We ran r2SCAN meta-GGA on HfZrGa2 [I41md] and found that its ε2 at 3 eV excluding the intraband (Drude) term is 12 and its ε2 at 5 eV excluding the intraband (Drude) term is 10. We ran r2SCAN+rVV10 on C8H16N2O2 [P2_1/c] and found that its bandgap pressure coefficient αP is 23.8 meV/GPa, its theoretical hydrostatic deformation potential of the gap (dE_g/dlnV) is -0.28 eV, its theoretical V(∂Eg^dir/∂V) is -0.25 eV and its incompressibility K is 11.9 GPa. We ran r2SCAN meta-GGA on Cs3NaCr2O8 [P-3m1] and found that its effective mass of electrons in the (001) plane is 10 m0 and its electron effective mass me* along the c direction is 4.2 m0. We ran r2SCAN meta-GGA on Ti2MnSi2 (titanium manganese silicide) [P4/mbm] and found that its magnetic moment per atom is 0.43 μ_B/atom. When Y7Pt2S2 (yttrium platinum sulfide) [Imm2] is calculated with r2SCAN meta-GGA, the DOS at the Fermi level (SOC included) is 0.69 per eV per atom and the cohesive energy per atom with spin-orbit coupling (SOC) is 5.37 eV atom⁻¹. We ran r2SCAN+U on CsCrMoF6 (cesium chromium molybdenum fluoride) [C2/c] and found that its F 2p electron count per atom (filled states) is 5.7 and its centre of gravity of the occupied F 2p states with respect to the top of the valence band is -5.96 eV. We ran r2SCAN meta-GGA on cubic perovskite MgCoH3 and found that its formation energy from the elements is -0.21 eV atom⁻¹. When the Rb-Zn-Sn compound Rb3ZnSn4 [Pmmn] is calculated with r2SCAN meta-GGA, the average Rb Bader charge is 0.74 e, the average Zn Bader charge is -0.19 e and the average Sn Bader charge is -0.51 e. We ran r2SCAN meta-GGA on the Y-Rh-Sn compound Y2Rh4Sn3 [Cmce] and found that its principal component of the electric field gradient at the yttrium site is 5.72 ×10²¹ V/m² and its electric field gradient asymmetry η at the yttrium nucleus is 0.05. We ran r2SCAN meta-GGA on B32 LiGa and found that its CIE 1976 lightness is 80, its redness (a*) is -1, its CIELAB b* (+ yellow, − blue) is -3 and its metric chroma C*ab is 3. We ran r2SCAN+rVV10 shifted to the HSE06 gap on Fr2TlLaCl6 (francium thallium lanthanum chloride) [Fm-3m] and found that its n(0) is 1.72, its optical permittivity ε_opt is 2.96, its real part of the complex refractive index at 589 nm is 1.75, its Abbe number (νd) is 32, its photon energy at which the direct absorption coefficient reaches 1 μm⁻¹ is 5.05 eV and its theoretical blueshift of the absorption onset from the bandgap is 0.40 eV. We ran HSE06 hybrid DFT on Pr2W2O9 [P21/c] (remark: 4f levels left out) and found that its theoretical bandgap is 4.79 eV. We ran r2SCAN+rVV10 shifted to the HSE06 gap on C12H14CdCl2N2 [P21/c] and found that its photon energy at which the direct absorption coefficient reaches 1 μm⁻¹ is 5.05 eV, its theoretical blueshift of the absorption onset from the bandgap is 0.32 eV, its photon energy at which the direct absorption coefficient reaches 10 μm⁻¹ is 5.24 eV, its α_dir(589 nm) is 0.00 per μm and its ideal solar cell efficiency η (thickness L = 0.5 μm, direct absorption) is 0.0 %. When C38H24Co2N6O10 [P-1] is calculated with r2SCAN+rVV10, the volume per atom is 9.7 A^3/atom. We ran r2SCAN meta-GGA on Fe2Co4Ge2C [I4/mmm] and found that its elastic constant C11 is 290 GPa, its elastic constant C12 is 107 GPa, its elastic constant C13 is 146 GPa, its elastic constant C33 is 319 GPa, its elastic constant C44 is 70.4 GPa and its elastic constant C66 is 107 GPa. We ran r2SCAN+U on LuTiO3 (lutetium titanium oxide) [Cc] and found that its O 2p electron count per atom (filled states) is 5.0 and its centre of gravity of the occupied O 2p states with respect to the top of the valence band is -5.23 eV. We ran r2SCAN meta-GGA on Ca2RhIn8 [P4/mmm] and found that its ε2 at 3 eV excluding the intraband (Drude) term is 7.7 and its ε2 at 5 eV excluding the intraband (Drude) term is 5.1. We ran r2SCAN meta-GGA on ordered Ba2.5Ca0.5Au2 [C2/m] and found that its principal component of the electric field gradient at the calcium site is 0.28 ×10²¹ V/m², its electric field gradient asymmetry η at the calcium nucleus is 0.10, its absolute value of eQV_zz/h at the calcium nucleus is 0.273 MHz and its position of the highest-frequency peak in the calcium NQR spectrum is 0.058 MHz. When Pd8Zn2Se [Immm] is calculated with r2SCAN meta-GGA, the principal component of the electric field gradient at the zinc site is -0.86 ×10²¹ V/m², the electric field gradient asymmetry η at the zinc nucleus is 0.44, the absolute value of eQV_zz/h at the zinc nucleus is 2.55 MHz, the position of the highest-frequency peak in the zinc NQR spectrum is 0.738 MHz, the principal component of the electric field gradient at the selenium site is -5.38 ×10²¹ V/m² and the electric field gradient asymmetry η at the selenium nucleus is 0.91. We ran r2SCAN+U on MgMn4O8 (magnesium manganese oxide) [C2/m] and found that its E(VB) − E(VB−1) in the spin channel of the valence-band maximum is 0.15 eV. We ran HSE06 hybrid DFT on NiIr3O6 (nickel iridium oxide) [P2/m] and found that its theoretical bandgap is 0.00 eV. We ran r2SCAN+rVV10 on C18H26N4O10S2 [P-1] and found that its formation energy from the elements is -0.45 eV atom⁻¹. When MgV3O8 (magnesium vanadium oxide) [C2/c] is calculated with r2SCAN+U, the B/G is 2.32, the longitudinal sound velocity vL is 7.03 km/s, the transverse sound velocity is 3.68 km/s, the average sound speed v_avg is 4.12 km/s, the Debye temperature is 530 K and the glass limit of κ_lat is 1.5 W m⁻¹ K⁻¹. When K3Hg2Cl7 (potassium mercury chloride) [I4/mmm] is calculated with r2SCAN+rVV10 shifted to the HSE06 gap, the theoretical blueshift of the absorption onset from the bandgap is 1.37 eV, the photon energy at which the direct absorption coefficient reaches 10 μm⁻¹ is 3.59 eV, the α_dir(589 nm) is 0.00 per μm and the ideal solar cell efficiency η (thickness L = 0.5 μm, direct absorption) is 2.0 %.